Computed values

The etch step (*O)2Si(OH)2 + HF(g) → (*O)2SiF(OH) + H2O(g) (HF replacing OH) on a-SiO₂ surface, OH coverage 4.1 nm⁻² (at one SiO₄ unit with initial-state Si–O distances of 1.60, 1.63, 1.64 and 1.64 Å, lateral cell area 1.45 nm²) was studied in HSE06-D3(BJ)//r2SCAN+rVV10 (remark: r2SCAN+rVV10 missed its lab check on barriers; one patch of a glass that a learned potential made; one site of one small amorphous model; the surface is metastable, as it has a lower form), where its activation energy E_a, referenced to the adsorbed state equals 1.11 eV.